{"formula": "a-InGaZnO₄ (cooling rate 3 K/ps)", "case": "In atom (bonded to 5 O and 1 H; to 6 O without the defect; 2.06 Å from the defect) at an O vacancy holding one H (charge +1; as H on metal; the missing O was bonded to 2 In and 1 Zn; nearest metals Zn at 1.8 Å, In at 2.1 Å, In at 2.1 Å, Ga at 3.3 Å and Zn at 3.5 Å)", "xc": "LAK on r²SCAN geometries", "remark": "such values missed their lab check, which had only other elements; a learned potential made the glass; the sign means little, as η is near 1", "¹¹⁵In NMR quadrupolar coupling parameter C_Q [MHz]": 70}